According to r2SCAN meta-GGA, Hf5Sn2 in R-3m, no. 166 has a bulk modulus of 114 GPa.
At the r2SCAN meta-GGA level, ordered HfGe0.25Si1.75 in P-1, no. 2 shows a bulk modulus of 133 GPa.
At the r2SCAN meta-GGA level, Ti2NbC3 in P-3m1, no. 164 shows a bulk modulus of 279 GPa.
According to r2SCAN meta-GGA, UZnGe2 in P4/mmm has a bulk modulus of 93 GPa.